Rb2NaScCl6 (Fm-3m): calculated and measured properties

Lattice constant a. Calculations give 10.45 Å with HSE06. Experiment gives 10.364 Å (elpasolite (cubic K2NaAlF6 type), powder X-ray diffraction).